Compound	Symmetry	Theory	Remark	Result
Ac2CrAlO6	P4/mmm	PBEsol	not the ground state	magnetic moment 0.30 μB/atom
tetragonal PdNi$_{12}$Ag$_3$	P4/mmm, #123	EAM (force field)	-	second-order elastic constant C$_{44}$ 62.29 GPa; Poisson's ratio (Voigt–Reuss–Hill average) 0.349; longitudinal sound velocity v$_l$ (polycrystalline) 4.417 km/s; isotropic aggregate V$_S$ 2.128 km/s; Debye temperature Θ$_D$ from the average sound velocity 305.7 K